DFT results

Calculations on Hf2Cr2Si2C (C2/m) with r2SCAN meta-GGA yield an average volume per atom of 14 A^3/atom.

With r2SCAN+rVV10, we obtain for the 119Sn Mössbauer spectrum of Tl2SnGeI6 (P4mm) a δ(Sn) relative to CaSnO3 or SnO2 of 3.74 mm/s, an electric quadrupole splitting at the tin nucleus of 0.28 mm/s, an EFG Vzz (Sn) of -3.34 ×10²¹ V/m² and an asymmetry parameter of the electric field gradient at Sn of 0.00.

With HSE06 hybrid DFT, we obtain for CoP4O12 (P-1) a calculated Eg of 2.9 eV.

Calculations on LiBaZr2F11 (I4/m) with r2SCAN meta-GGA yield an elastic stiffness constant C11 of 136 GPa, an elastic stiffness constant C12 of 23.0 GPa, an elastic stiffness constant C13 of 39.3 GPa, an elastic stiffness constant C33 of 114 GPa, an elastic stiffness constant C44 of 21.1 GPa and an elastic stiffness constant C66 of 45.9 GPa.

With r2SCAN meta-GGA, we obtain for ScNi3Al2 (P6/mmm) a scandium 3d occupation number per atom of 1.8, a Sc 3d-band center vs. EF (occupied states) of -2.08 eV, a nickel 3d occupation number per atom of 8.9, a Ni 3d-band center vs. EF (occupied states) of -2.20 eV, an aluminum 3p occupation number per atom of 2.5 and an Al 3p-band center vs. EF (occupied states) of -3.66 eV.

With r2SCAN meta-GGA, we obtain for Zr3MnAl3Ge2 (P-62m) an elastic stiffness constant C11 of 204 GPa, an elastic stiffness constant C12 of 72.7 GPa, an elastic stiffness constant C13 of 81.6 GPa, an elastic stiffness constant C33 of 231 GPa and an elastic stiffness constant C44 of 109 GPa.

Calculations on CaAgAl4 (Cmcm) with r2SCAN meta-GGA yield a DOS(EF) of 0.22 per eV per atom.

With r2SCAN meta-GGA, we obtain for FrAcF4 (P4/mmm) an EFG Vzz (Fr) of -43.7 ×10²¹ V/m², an asymmetry parameter of the electric field gradient at Fr of 0.00, an EFG Vzz (Ac) of 17.9 ×10²¹ V/m², an asymmetry parameter of the electric field gradient at Ac of 0.00, an EFG Vzz (F) of 1.87 ×10²¹ V/m² and an asymmetry parameter of the electric field gradient at F of 0.89.

Calculations on Ba5WN5 (C2/m) with r2SCAN+rVV10 shifted to the HSE06 gap yield a refractive index in the long-wavelength limit of 3.10, a high-frequency dielectric constant of 9.63, an index of refraction at 589 nm of 2.48, an optical anisotropy Δn in the long-wavelength limit of 0.843, a birefringence at 589 nm of 0.234 and a direct absorption onset at α = 1 μm⁻¹ of 0.64 eV.

Calculations on Mn5CuAl6 (Cmmm) with r2SCAN meta-GGA yield an elastic stiffness constant C11 of 199 GPa, an elastic stiffness constant C12 of 43.8 GPa, an elastic stiffness constant C13 of 77.4 GPa, an elastic stiffness constant C22 of 200 GPa, an elastic stiffness constant C23 of 79.7 GPa and an elastic stiffness constant C33 of 124 GPa.

Calculations on RbNiThS3 (Cmcm) with r2SCAN+rVV10 yield a band center ε_5f − E_VBM of occupied Th states of -2.00 eV, a sulfur 3p occupation number per atom of 4.7 and a band center ε_3p − E_VBM of occupied S states of -3.16 eV.

With r2SCAN+rVV10, we obtain for SrZnSbBr (R-3m) a Zn NQCC (absolute value) of 3.05 MHz, a position of the highest-frequency peak in the zinc NQR spectrum of 0.916 MHz, an EFG Vzz (Sb) of -6.72 ×10²¹ V/m², an asymmetry parameter of the electric field gradient at Sb of 0.00, a Sb NQCC (absolute value) of 88.2 MHz and a position of the highest-frequency peak in the antimony NQR spectrum of 26.5 MHz.

Calculations on Ca3GeSe4 (Pmm2) with r2SCAN+rVV10 yield an incompressibility of 52 GPa.

With r2SCAN+rVV10 shifted to the HSE06 gap, we obtain for C14H12CoN4 (C2/c) a nb(589 nm) of 1.54, a c-axis refractive index at 589 nm of 1.79 and an index of refraction for a-polarized light (589 nm) of 1.97.

Calculations on CuFeI2Br2 (P1) with r2SCAN+U+rVV10 yield an E_f of -0.4 eV per atom.

Calculations on In3Ga3Sn8 (Immm) with r2SCAN meta-GGA yield a 5s-projected local density of states at the Fermi level per eV per indium atom of 0.14, a 5p-projected local density of states at the Fermi level per eV per indium atom of 0.34, a 4s-projected local density of states at the Fermi level per eV per gallium atom of 0.13, a 4p-projected local density of states at the Fermi level per eV per gallium atom of 0.23, a 5s-projected local density of states at the Fermi level per eV per tin atom of 0.078 and a 5p-projected local density of states at the Fermi level per eV per tin atom of 0.45.

Calculations on MgMn(CO3)2 (R-3) with HSE06 hybrid DFT yield a calculated direct band gap of 5.73 eV.

With r2SCAN meta-GGA, we obtain for TlCuUS4 (P21/m) an average volume per atom of 22 A^3/atom.

Calculations on C32H36N2 (P-1) with r2SCAN+rVV10 yield an incompressibility of 12 GPa.

Calculations on Ni8Al2As (Immm) with r2SCAN meta-GGA yield an As NQCC (absolute value) of 76.4 MHz and a position of the highest-frequency peak in the arsenic NQR spectrum of 38.2 MHz.

Calculations on Ti2MnFe (Fm-3m) with r2SCAN with spin–orbit coupling yield a net spin magnetization of 0.37 T.

Calculations on LiInAs2O7 (C2) with r2SCAN shifted to the HSE06 gap yield a direct absorption onset at α = 1 μm⁻¹ of 4.99 eV, a calculated E_onset − Eg of 0.22 eV, a direct absorption onset at α = 10 μm⁻¹ of 6.00 eV, a direct absorption coefficient at 589 nm of 0.00 per μm and a photovoltaic efficiency limit of a 0.5 μm film from direct optical transitions of 0.0 %.

With r2SCAN+rVV10 shifted to the HSE06 gap, we obtain for C10H15NO2S (P2_1) a direct absorption onset at α = 1 μm⁻¹ of 6.16 eV, a calculated E_onset − Eg of 0.02 eV, a direct absorption onset at α = 10 μm⁻¹ of 6.26 eV, a direct absorption coefficient at 589 nm of 0.00 per μm and a photovoltaic efficiency limit of a 0.5 μm film from direct optical transitions of 0.0 %.

Calculations on SrCa8Ag2 (C2/m) with r2SCAN meta-GGA yield a dNN(Ca–Ag) of 3.02 Å and a dNN(Sr–Ca) of 3.82 Å.